Within DFT-PBEsol, NbIr3 (P6_3/mmc) is found to have a bulk modulus of 346 GPa.

Mo3Si4C7 (R3m) (at 7.5 GPa) was studied in PBEsol+DMFT, where its theoretical band gap equals 0.0 eV.

Hf4CN (Cmmm) was studied in MN12-SX, where its theoretical band gap equals 0.0 eV.

Within SCAN, As2SO2 (P1) (P1 order with 56% unlike pairs) (remark: doubtful: it includes the strain energy of another functional's geometry) is found to have an energy relative to the C2 order of -24.23 meV/atom.

RhCu3Al3 (R3m) was studied in MACE-MPA-0 (machine-learned potential), where its elastic constant C44 equals 48.50 GPa, its Poisson's ratio (Hill average) equals 0.320, its longitudinal speed of sound in a polycrystal equals 5.303 km/s, its transverse speed of sound in a polycrystal equals 2.728 km/s and its elastic Debye temperature equals 379.2 K.

Within DFT (r2SCAN), Ga3B3As4Sb2 (P3m1) (remark: doubtful: two programs disagree under PBEsol) is found to have a lattice constant c of 18.97 Å.

Within vdW-DF2, chalcopyrite ZnGeP2 (-0.5% biaxial strain in the (110) plane) is found to have a theoretical band gap of 0.5 eV. As measured, unstrained ZnGeP2 (chalcopyrite, I-42d) has a band gap of 2.2 eV (0 K, direct).

C8O4Te2 (Pnnm) (+3% biaxial strain in the (001) plane, other dimensions held) was studied in r²SCAN+D3(BJ), where its energy relative to the unstrained cell equals 2.080 meV/atom and its mean in-plane stress, positive in tension equals 0.619 GPa.